Relaxed structures from a DFT study of these cases:
- an O vacancy with added H near the interface of orthorhombic Hf0.5Zr0.5O2(100) on amorphous SiO2
- an O vacancy near the interface of orthorhombic Hf0.5Zr0.5O2(100) on amorphous SiO2

They can include metastable forms and reference structures, such as a clean host or a free molecule. Learned potentials proposed many of the starting structures, and made any amorphous part.

A periodic cell (HHf25O173Si37Zr25, charge +2, net moment 1 μB), relaxed in HSE06:
261
Lattice="11.3069 0 0 0.0483 11.343 0 0 0 25.8547" pbc="T T T"
O 9.693 7.941 0.006
O 2.883 5.973 0.144
O 11.201 10.234 0.05
O 6.757 1.023 0.195
O 4.965 7.622 0.216
O 9.318 1.846 0.29
O 0.348 6.736 0.315
O 7.277 8.809 0.258
O 4.894 4.077 0.449
O 2.455 10.888 0.373
Zr 2.439 1.792 0.944
Zr 9.133 4.074 0.944
Hf 1.1 4.931 0.935
Hf 3.559 9.247 1.021
Zr 11.302 8.556 1.171
Zr 4.654 5.818 1.262
Zr 6.846 10.644 1.28
Hf 10.476 0.565 1.435
Hf 5.935 2.732 1.383
Hf 8.238 7.345 1.383
O 4.261 1.559 1.805
O 8.803 10.704 1.767
O 10.93 3.663 1.854
O 6.598 6.146 1.871
O 1.862 8.423 1.893
O 5.345 10.058 2.428
O 0.946 1.043 2.467
O 7.716 3.279 2.456
O 2.043 3.356 2.467
O 9.923 7.88 2.541
O 8.909 5.561 2.578
O 4.171 7.881 2.635
O 3.256 5.54 2.662
O 11.043 10.181 2.687
O 6.506 0.98 2.778
O 0.739 6.097 2.935
O 7.502 8.643 2.955
O 9.814 1.582 3.13
O 5.327 3.949 3.057
O 3.037 10.7 3.05
Zr 4.612 0.465 3.607
Zr 0.285 2.796 3.606
Zr 7.072 5.059 3.635
Zr 2.442 7.283 3.582
Zr 9.271 9.642 3.687
Hf 5.655 8.552 3.944
Hf 7.975 1.77 4.037
Hf 3.455 4.019 4.008
Hf 10.329 6.251 3.986
Hf 1.277 10.825 3.962
O 3.533 1.929 4.504
O 10.382 4.196 4.544
O 5.85 6.495 4.47
O 1.28 8.741 4.51
O 8.157 11.065 4.571
O 0.537 1.22 5.035
O 9.604 8.037 5.028
O 7.336 3.513 5.097
O 2.781 5.767 5.114
O 5.082 10.31 5.054
O 8.495 5.768 5.177
O 3.965 8.046 5.249
O 1.708 3.491 5.252
O 10.734 10.309 5.255
O 6.24 1.249 5.388
O 6.992 8.793 5.638
O 4.699 4.203 5.742
O 0.2 6.478 5.724
O 2.47 11.04 5.745
O 9.214 1.98 5.811
Zr 4.596 6.298 6.248
Zr 2.349 1.743 6.286
Zr 9.142 4.048 6.269
Zr 0.109 8.572 6.25
Zr 6.882 10.833 6.275
Hf 10.413 0.534 6.532
Hf 8.142 7.363 6.508
Hf 1.411 5.094 6.628
Hf 3.672 9.641 6.596
Hf 5.879 2.835 6.682
O 6.45 6.154 7.071
O 1.951 8.528 7.134
O 4.161 1.696 7.237
O 10.97 3.934 7.219
O 8.669 10.801 7.241
O 0.806 1.141 7.621
O 9.887 7.938 7.61
O 3.183 5.645 7.694
O 5.428 10.209 7.705
O 7.676 3.391 7.779
O 8.817 5.652 7.785
O 4.309 7.961 7.839
O 11.045 10.191 7.817
O 2.052 3.383 7.948
O 6.518 1.131 8.069
O 7.498 8.431 8.224
O 0.81 6.245 8.324
O 3.077 10.793 8.403
O 9.751 1.667 8.492
O 5.3 3.935 8.452
Zr 6.975 5.238 8.867
Zr 2.533 7.426 8.862
Zr 9.142 9.584 8.858
Zr 4.755 0.576 9.021
Zr 0.297 2.932 8.964
H 9.962 0.937 9.093
Hf 10.275 6.343 9.117
Hf 1.213 10.817 9.13
Hf 5.707 8.693 9.236
Hf 7.785 2.025 9.448
Hf 3.49 4.037 9.353
O 1.223 8.794 9.645
O 5.736 6.62 9.652
O 10.335 4.331 9.818
O 3.573 1.959 10.009
O 0.552 1.215 10.139
O 9.735 8.067 10.155
O 2.772 5.817 10.255
O 8.445 5.978 10.335
O 10.572 10.403 10.34
O 5.186 10.385 10.383
O 7.274 3.758 10.483
O 3.898 8.18 10.479
O 1.632 3.541 10.61
O 7.464 9.254 10.557
O 6.268 1.373 10.697
O 0.061 6.542 10.992
O 9.17 2.242 11.123
O 4.687 4.323 11.094
O 2.235 10.889 11.125
Zr 4.464 6.424 11.428
Zr 0.146 8.666 11.411
Zr 2.2 1.58 11.524
Zr 9.07 4.317 11.488
Hf 8.308 7.64 11.647
Hf 10.144 0.503 11.704
Hf 1.285 5.296 11.875
Zr 6.692 10.806 11.909
O 6.436 6.665 12.044
Hf 5.913 3.075 12.209
O 1.825 8.253 12.255
Hf 3.318 9.544 12.325
O 8.479 11.275 12.405
O 10.887 4.038 12.509
O 0.362 1.56 12.663
O 3.055 5.894 12.85
O 9.846 8.275 12.808
O 8.813 5.938 12.901
O 3.47 1.115 12.979
O 10.967 10.381 12.957
O 4.596 7.889 13.102
O 7.147 8.795 13.084
O 6.078 1.297 13.229
O 7.382 4.03 13.25
O 5.066 10.467 13.221
O 1.919 3.402 13.291
Si 6.144 7.582 13.407
Si 0.321 2.964 13.451
O 4.554 3.494 13.64
O 0.834 5.919 13.763
Si 4.739 0.608 13.868
Si 10.309 9.314 14.003
Si 7.843 5.391 14.101
O 2.602 9.945 14.13
Si 2.3 6.211 14.334
Si 3.174 3.604 14.436
O 6.672 6.496 14.507
O 0.266 8.716 14.781
O 11.016 2.76 14.872
O 9.141 9.588 15.084
O 2.919 4.994 15.202
O 2.547 7.546 15.171
Si 1.82 8.999 15.168
O 8.661 5.127 15.449
O 4.678 0.743 15.479
O 2.82 2.444 15.502
O 0.312 0.359 15.966
Si 11.02 1.832 16.2
Si 4.03 1.91 16.437
O 9.518 7.414 16.477
O 9.464 1.659 16.576
O 4.999 3.213 16.584
Si 9.171 8.991 16.624
Si 9.383 5.831 16.741
O 1.723 9.619 16.668
O 10.765 5.05 17.047
Si 0.499 10.568 17.142
O 0.514 2.681 17.307
O 7.446 3.103 17.347
O 10.396 9.769 17.349
O 7.743 9.178 17.404
Si 5.995 3.615 17.797
O 3.593 1.459 17.924
Si 8.669 2.214 17.868
Si 11.057 3.855 18.122
O 8.579 5.597 18.096
O 6.051 5.189 18.184
O 0.759 0.036 18.502
O 8.104 0.959 18.687
O 9.709 3.142 18.701
Si 7.051 8.94 18.889
Si 7.304 5.84 19.023
O 5.519 2.761 19.078
O 5.44 9.069 19.178
O 0.664 4.355 19.321
O 7.306 7.412 19.297
Si 4.211 1.869 19.387
O 1.293 6.905 19.685
O 7.771 9.983 19.884
Si 8.444 0.074 19.989
O 0.572 9.377 20.022
Si 0.303 10.949 19.981
O 4.67 0.538 20.146
O 10.058 11.224 20.14
O 3.269 2.666 20.445
O 7.449 5.079 20.431
Si 1.167 5.444 20.367
O 3.08 8.731 20.441
Si 1.544 8.241 20.566
Si 4.685 8.799 20.611
O 2.624 5.103 20.94
O 0.999 0.414 21.145
O 7.969 0.893 21.269
O 5.071 4.361 21.255
O 5.197 7.447 21.348
Si 3.556 3.918 21.463
O 0.175 5.527 21.648
Si 4.683 0.16 21.724
Si 6.582 4.618 21.712
O 5.079 9.939 21.696
O 1.031 7.954 22.083
O 7.227 3.261 22.278
O 3.263 0.392 22.401
Si 7.228 1.665 22.434
O 5.735 1.066 22.547
Si 1.692 0.621 22.569
O 6.512 5.775 22.846
Si 0.442 6.623 22.812
Si 5.476 7.02 22.883
O 3.346 3.674 23.059
O 1.392 2.091 23.178
O 4.104 6.675 23.654
O 10.399 6.732 23.687
O 6.182 8.219 23.741
O 1.226 10.887 23.681
O 8.072 1.383 23.795
O 1.613 6.217 23.838
Si 2.505 2.817 24.139
Si 2.832 6.914 24.646
O 3.317 1.711 24.981
O 2.667 8.437 25.174
Si 5.902 8.654 25.245
Si 7.935 1.866 25.297
Si 10.2 6.399 25.267
Si 1.145 11.067 25.262
O 1.874 3.535 25.511
O 10.694 4.752 25.537
O 7.447 3.362 25.683
O 5.229 10.071 25.659
O 0.603 1.186 25.805
O 8.657 5.848 25.825

A periodic cell (HHf25O173Si37Zr25, net moment 1 μB), relaxed in HSE06:
261
Lattice="11.3069 0 0 0.0483 11.343 0 0 0 25.8547" pbc="T T T"
O 9.691 7.957 0.022
O 11.202 10.23 0.051
O 6.746 1.039 0.188
O 2.887 5.981 0.154
O 4.96 7.627 0.239
O 9.313 1.863 0.287
O 0.355 6.761 0.32
O 7.272 8.828 0.262
O 4.896 4.11 0.42
O 2.451 10.902 0.384
Zr 2.411 1.808 0.968
Zr 9.121 4.1 0.961
Hf 1.101 4.958 0.976
Hf 3.558 9.275 1.071
Zr 11.294 8.57 1.206
Zr 4.646 5.82 1.304
Zr 6.833 10.666 1.298
Hf 10.46 0.579 1.445
Hf 5.91 2.758 1.377
Hf 8.227 7.369 1.404
O 4.237 1.591 1.798
O 8.79 10.727 1.758
O 10.916 3.683 1.852
O 6.593 6.171 1.87
O 1.858 8.437 1.894
O 7.688 3.3 2.442
O 5.316 10.067 2.42
O 0.928 1.063 2.468
O 2.016 3.374 2.459
O 8.895 5.583 2.582
O 9.904 7.905 2.562
O 3.193 5.56 2.651
O 4.154 7.893 2.661
O 11.028 10.205 2.688
O 6.467 1.002 2.761
O 0.708 6.128 2.933
O 5.29 4.021 3.011
O 7.483 8.668 2.956
O 3.011 10.719 3.04
O 9.79 1.602 3.112
Zr 4.588 0.481 3.628
Zr 0.256 2.814 3.628
Zr 7.062 5.086 3.65
Zr 2.421 7.313 3.623
Zr 9.264 9.673 3.724
Hf 7.947 1.783 4.037
Hf 3.424 4.051 4.016
Hf 10.313 6.277 4.018
Hf 5.651 8.571 3.97
Hf 1.248 10.854 3.993
O 3.513 1.963 4.482
O 10.358 4.217 4.527
O 5.836 6.513 4.465
O 1.256 8.777 4.514
O 8.093 11.075 4.53
O 0.518 1.256 5.045
O 9.581 8.068 5.048
O 5.06 10.322 5.042
O 7.297 3.533 5.067
O 2.76 5.792 5.114
O 1.687 3.524 5.239
O 8.485 5.781 5.191
O 3.949 8.056 5.256
O 10.704 10.36 5.253
O 6.205 1.267 5.369
O 4.673 4.227 5.717
O 0.188 6.506 5.718
O 6.971 8.802 5.664
O 2.47 11.072 5.728
O 9.178 1.998 5.759
Zr 2.31 1.778 6.293
Zr 9.12 4.047 6.286
Zr 4.575 6.314 6.27
Zr 0.053 8.631 6.293
Zr 6.867 10.858 6.304
Hf 10.363 0.587 6.635
Hf 8.13 7.372 6.554
Hf 3.637 9.653 6.607
Hf 5.849 2.859 6.671
Hf 1.37 5.118 6.65
O 6.426 6.134 7.059
O 1.929 8.531 7.127
O 4.133 1.721 7.213
O 10.957 3.964 7.175
O 8.675 10.828 7.17
O 0.823 1.141 7.626
O 9.875 7.936 7.631
O 7.628 3.416 7.727
O 3.155 5.646 7.688
O 5.393 10.214 7.673
O 8.797 5.647 7.807
O 4.285 7.964 7.848
O 11.06 10.207 7.784
O 1.998 3.384 7.947
O 6.509 1.155 8.024
O 0.779 6.264 8.331
O 7.461 8.322 8.271
O 9.76 1.759 8.431
O 5.255 3.949 8.431
O 3.056 10.806 8.386
Zr 0.179 2.877 8.945
Zr 6.948 5.24 8.88
Zr 2.512 7.429 8.865
Zr 9.007 9.678 8.942
Zr 4.738 0.596 8.978
Hf 10.228 6.409 9.14
Hf 1.174 10.816 9.126
Hf 5.719 8.715 9.248
Hf 7.924 1.99 9.333
Hf 3.44 4.033 9.34
O 5.701 6.611 9.663
O 1.234 8.783 9.651
O 10.327 4.355 9.817
H 8.294 0.071 9.862
O 3.579 1.962 10.006
O 0.586 1.207 10.152
O 2.756 5.82 10.249
O 9.67 8.096 10.226
O 5.151 10.443 10.328
O 7.306 3.721 10.414
O 8.424 5.972 10.365
O 10.662 10.377 10.361
O 3.902 8.195 10.518
O 1.625 3.534 10.625
O 6.291 1.403 10.682
O 7.289 9.125 10.723
O 0.054 6.549 10.991
O 9.19 2.227 11.104
O 4.684 4.311 11.066
O 2.267 10.879 11.131
Zr 4.472 6.414 11.423
Zr 0.127 8.668 11.411
Zr 2.203 1.569 11.51
Zr 9.065 4.297 11.468
Hf 10.144 0.483 11.65
Hf 8.289 7.604 11.749
Hf 1.266 5.278 11.848
Zr 6.686 10.94 11.775
Hf 5.925 3.059 12.13
O 6.421 6.526 12.09
O 1.817 8.268 12.282
Hf 3.341 9.516 12.29
O 8.491 11.206 12.385
O 10.879 4.016 12.513
O 0.347 1.531 12.661
O 3.031 5.869 12.827
O 8.808 5.874 12.946
O 9.895 8.23 12.864
O 3.475 1.087 12.984
O 10.967 10.382 12.959
O 4.619 7.823 13.131
O 5.126 10.451 13.14
O 6.084 1.3 13.199
O 7.431 3.916 13.222
O 1.919 3.365 13.285
O 7.245 8.537 13.323
Si 0.319 2.935 13.438
Si 6.139 7.412 13.481
O 4.567 3.477 13.602
Si 4.763 0.571 13.827
O 0.824 5.888 13.765
Si 10.338 9.314 14.01
Si 7.832 5.27 14.109
O 2.686 9.918 14.15
Si 2.294 6.183 14.313
Si 3.192 3.581 14.396
O 6.574 6.245 14.554
O 0.299 8.756 14.817
O 11.048 2.737 14.881
O 9.189 9.611 15.115
O 2.929 4.965 15.177
O 2.543 7.506 15.177
Si 1.87 8.985 15.164
O 4.718 0.712 15.45
O 2.857 2.429 15.489
O 8.678 5.055 15.464
O 0.345 0.337 15.986
Si 11.055 1.812 16.203
Si 4.071 1.883 16.398
O 9.52 7.386 16.464
O 9.499 1.633 16.594
O 5.046 3.183 16.565
Si 9.212 8.973 16.623
Si 9.393 5.801 16.726
O 1.782 9.601 16.68
O 10.781 5.034 17.056
Si 0.544 10.532 17.145
O 0.536 2.665 17.323
O 7.48 3.09 17.356
O 7.788 9.17 17.424
O 10.447 9.721 17.376
Si 6.022 3.599 17.783
O 3.633 1.447 17.898
Si 8.697 2.195 17.874
Si 11.074 3.841 18.127
O 8.602 5.588 18.099
O 6.073 5.175 18.173
O 0.799 0.007 18.51
O 8.112 0.949 18.697
O 9.73 3.124 18.715
Si 7.079 8.931 18.895
Si 7.322 5.827 19.016
O 5.539 2.759 19.072
O 5.466 9.066 19.188
O 0.665 4.353 19.336
O 7.318 7.399 19.3
Si 4.227 1.866 19.365
O 1.302 6.903 19.698
O 7.792 9.971 19.903
Si 8.46 0.066 19.998
Si 0.324 10.945 19.985
O 4.676 0.537 20.137
O 0.581 9.372 20.051
O 10.077 11.225 20.13
O 3.284 2.667 20.422
O 7.454 5.074 20.43
Si 1.171 5.442 20.382
O 3.097 8.724 20.437
Si 1.56 8.236 20.581
Si 4.703 8.799 20.618
O 2.632 5.095 20.94
O 1.001 0.419 21.154
O 7.989 0.884 21.281
O 5.076 4.355 21.256
O 5.213 7.454 21.363
Si 3.561 3.907 21.464
Si 4.684 0.169 21.718
Si 6.587 4.619 21.712
O 0.186 5.532 21.666
O 5.082 9.948 21.697
O 1.051 7.952 22.096
O 7.238 3.26 22.266
O 3.265 0.407 22.391
Si 7.239 1.666 22.44
O 5.742 1.075 22.533
Si 1.693 0.632 22.583
O 6.518 5.776 22.844
Si 0.456 6.627 22.837
Si 5.48 7.022 22.904
O 3.345 3.662 23.054
O 1.386 2.106 23.175
O 4.107 6.671 23.659
O 10.409 6.751 23.699
O 1.233 10.897 23.689
O 8.072 1.391 23.801
O 1.63 6.223 23.85
O 6.178 8.22 23.762
Si 2.493 2.829 24.157
Si 2.844 6.93 24.672
O 3.298 1.716 24.985
O 2.685 8.455 25.176
Si 7.928 1.883 25.306
Si 10.202 6.419 25.288
Si 5.889 8.661 25.27
Si 1.143 11.071 25.277
O 1.863 3.554 25.517
O 10.693 4.779 25.551
O 7.442 3.382 25.669
O 5.218 10.082 25.662
O 0.59 1.191 25.8
O 8.652 5.871 25.829

A periodic cell (HHf25O173Si37Zr25, charge -1), relaxed in HSE06:
261
Lattice="11.3069 0 0 0.0483 11.343 0 0 0 25.8547" pbc="T T T"
O 9.694 7.962 0.022
O 11.206 10.229 0.045
O 6.743 1.045 0.185
O 2.893 5.98 0.157
O 4.962 7.625 0.243
O 9.314 1.866 0.282
O 0.361 6.769 0.315
O 7.273 8.833 0.261
O 4.904 4.121 0.411
O 2.452 10.906 0.382
Zr 2.407 1.814 0.973
Zr 9.119 4.107 0.968
Hf 1.103 4.965 0.987
Hf 3.561 9.285 1.09
Zr 11.295 8.574 1.213
Zr 4.648 5.822 1.319
Zr 6.83 10.672 1.302
Hf 10.458 0.585 1.446
Hf 5.908 2.768 1.379
Hf 8.227 7.376 1.41
O 4.238 1.601 1.791
O 10.913 3.684 1.846
O 8.785 10.737 1.76
O 6.596 6.181 1.871
O 1.861 8.438 1.889
O 7.684 3.305 2.437
O 2.012 3.382 2.449
O 5.31 10.07 2.415
O 0.926 1.071 2.458
O 8.89 5.591 2.583
O 9.902 7.913 2.564
O 3.181 5.568 2.651
O 4.152 7.899 2.671
O 11.025 10.212 2.681
O 6.467 1.001 2.759
O 0.699 6.132 2.923
O 5.285 4.042 2.998
O 7.48 8.682 2.957
O 3.008 10.729 3.028
O 9.784 1.604 3.107
Zr 4.586 0.49 3.636
Zr 0.249 2.823 3.636
Zr 2.418 7.32 3.639
Zr 7.063 5.097 3.662
Zr 9.264 9.681 3.733
Hf 7.945 1.788 4.045
Hf 3.421 4.064 4.026
Hf 10.309 6.28 4.03
Hf 5.654 8.579 3.983
Hf 1.245 10.864 3.992
O 3.509 1.978 4.469
O 10.342 4.215 4.516
O 5.843 6.526 4.464
O 1.256 8.794 4.505
O 8.091 11.08 4.561
O 0.507 1.262 5.032
O 9.575 8.076 5.045
O 5.061 10.329 5.034
O 7.292 3.538 5.056
O 2.759 5.802 5.114
O 1.68 3.536 5.231
O 8.487 5.79 5.207
O 10.679 10.372 5.242
O 3.952 8.06 5.255
O 6.187 1.276 5.354
O 4.674 4.244 5.707
O 0.196 6.508 5.697
O 6.971 8.818 5.687
O 2.47 11.088 5.709
O 9.162 1.991 5.763
Zr 2.3 1.791 6.296
Zr 9.104 4.051 6.308
Zr 4.578 6.327 6.289
Zr 0.039 8.642 6.305
Zr 6.85 10.881 6.321
Hf 8.141 7.39 6.585
Hf 3.611 9.654 6.605
Hf 10.352 0.581 6.654
Hf 5.845 2.869 6.682
Hf 1.361 5.134 6.66
O 6.427 6.15 7.062
O 1.932 8.501 7.106
O 4.113 1.746 7.213
O 10.945 3.977 7.16
O 8.646 10.823 7.276
O 0.803 1.171 7.599
O 9.902 7.905 7.612
O 5.337 10.238 7.642
O 7.618 3.426 7.713
O 3.153 5.658 7.684
O 11.114 10.214 7.731
O 8.784 5.653 7.829
O 1.987 3.401 7.938
O 4.293 7.98 7.858
O 6.484 1.187 7.985
O 0.77 6.257 8.337
O 7.472 8.308 8.318
O 9.755 1.767 8.427
O 5.243 3.972 8.421
O 3.026 10.822 8.363
Zr 0.171 2.896 8.945
Zr 6.941 5.249 8.895
Zr 2.513 7.435 8.867
Zr 4.731 0.594 8.982
Hf 10.211 6.456 9.149
Zr 8.81 9.793 9.119
Hf 1.156 10.831 9.114
H 7.054 10.507 9.172
Hf 3.428 4.033 9.341
Hf 5.73 8.78 9.268
Hf 7.926 1.945 9.358
O 1.22 8.786 9.625
O 5.712 6.632 9.674
O 10.329 4.371 9.823
O 3.551 1.962 9.99
O 0.593 1.23 10.11
O 2.746 5.825 10.241
O 9.619 8.151 10.235
O 10.632 10.391 10.324
O 7.295 3.726 10.411
O 8.431 5.979 10.384
O 4.998 10.456 10.395
O 3.895 8.192 10.51
O 6.239 1.437 10.632
O 1.614 3.546 10.622
O 7.218 9.056 10.858
O 4.669 4.313 11.048
O 0.037 6.583 10.987
O 9.154 2.246 11.121
O 2.206 10.872 11.112
Zr 4.479 6.421 11.413
Zr 0.143 8.705 11.403
Zr 2.165 1.557 11.496
Zr 9.057 4.295 11.467
Hf 10.012 0.453 11.629
Zr 6.745 11.005 11.69
Hf 1.244 5.292 11.829
Hf 8.296 7.564 11.816
Hf 5.913 3.073 12.108
O 6.42 6.434 12.118
Hf 3.391 9.56 12.214
O 1.841 8.304 12.251
O 10.872 4.026 12.513
O 0.296 1.526 12.611
O 8.462 11.198 12.558
O 3.018 5.856 12.806
O 3.469 1.028 12.946
O 9.932 8.194 12.881
O 10.967 10.36 12.916
O 8.804 5.829 12.982
O 6.067 1.307 13.143
O 4.642 7.784 13.126
O 5.175 10.42 13.117
O 7.441 3.856 13.233
O 1.902 3.333 13.274
Si 0.296 2.913 13.408
Si 6.133 7.308 13.517
O 7.304 8.367 13.458
O 4.545 3.466 13.58
O 0.816 5.904 13.75
Si 4.775 0.532 13.78
Si 10.363 9.309 13.997
Si 7.819 5.203 14.127
O 2.741 9.918 14.115
Si 2.293 6.182 14.288
Si 3.172 3.57 14.373
O 6.518 6.11 14.585
O 0.337 8.787 14.812
O 11.048 2.715 14.866
Si 1.918 8.994 15.122
O 9.228 9.61 15.118
O 2.906 4.953 15.157
O 2.562 7.501 15.154
O 4.739 0.71 15.408
O 2.863 2.42 15.479
O 8.682 5.021 15.482
O 0.363 0.325 15.98
Si 11.064 1.796 16.188
Si 4.094 1.872 16.36
O 5.065 3.176 16.543
O 9.538 7.37 16.457
O 9.512 1.609 16.597
Si 9.249 8.961 16.614
Si 9.406 5.786 16.721
O 1.837 9.605 16.651
O 10.796 5.023 17.054
Si 0.586 10.511 17.124
O 0.542 2.65 17.315
O 7.495 3.084 17.345
O 7.828 9.165 17.431
O 10.494 9.692 17.373
Si 6.035 3.595 17.761
O 3.662 1.436 17.868
Si 8.706 2.183 17.866
Si 11.084 3.826 18.119
O 8.626 5.584 18.106
O 6.092 5.17 18.158
O 0.893 11.322 18.498
O 8.104 0.95 18.7
O 9.74 3.11 18.711
Si 7.104 8.925 18.891
Si 7.337 5.821 19.007
O 5.549 2.762 19.055
O 5.488 9.061 19.183
Si 4.24 1.862 19.338
O 0.667 4.339 19.337
O 7.331 7.392 19.297
O 1.304 6.893 19.694
O 7.808 9.966 19.907
Si 8.475 0.064 19.991
Si 0.344 10.937 19.967
O 4.686 0.535 20.118
O 0.586 9.362 20.059
O 10.095 11.23 20.086
O 3.294 2.662 20.397
O 7.458 5.07 20.424
Si 1.174 5.432 20.379
O 3.108 8.71 20.419
Si 1.57 8.226 20.576
Si 4.714 8.793 20.608
O 2.638 5.085 20.928
O 1.004 0.412 21.148
O 5.081 4.345 21.249
O 8.023 0.875 21.288
O 5.222 7.453 21.363
Si 3.566 3.894 21.451
Si 4.688 0.17 21.7
Si 6.59 4.614 21.705
O 0.196 5.525 21.668
O 5.081 9.948 21.684
O 1.069 7.941 22.093
O 7.248 3.255 22.252
O 3.27 0.416 22.373
Si 7.253 1.66 22.433
O 5.754 1.07 22.509
Si 1.697 0.632 22.577
O 6.521 5.771 22.837
Si 0.468 6.621 22.841
Si 5.484 7.019 22.907
O 3.346 3.648 23.039
O 1.385 2.107 23.164
O 4.111 6.666 23.657
O 10.419 6.753 23.698
O 1.244 10.898 23.686
O 8.071 1.392 23.802
O 6.18 8.216 23.765
O 1.642 6.219 23.85
Si 2.489 2.828 24.155
Si 2.852 6.932 24.679
O 3.293 1.713 24.978
O 2.695 8.458 25.172
Si 7.927 1.888 25.308
Si 10.206 6.424 25.292
Si 5.888 8.661 25.276
Si 1.146 11.072 25.277
O 1.863 3.559 25.51
O 10.694 4.787 25.553
O 7.444 3.389 25.662
O 5.217 10.084 25.659
O 0.589 1.193 25.791
O 8.654 5.878 25.83
